First-principles data

In the lab, Mg0.5Zn0.5O (alloy) shows a band gap of 4.5 eV (film, metastable solid solution). MN12-SX gives magnesium zinc oxide (MgZnO2) (Pmmn, orthorhombic) a calculated VBM–CBM gap of 4.29 eV.
DFT-r2SCAN predicts that CsLiTeCl6 (P312, trigonal) (6 GPa) (remark: without LO-TO splitting) has an ω_max(Γ) of 359 cm-1.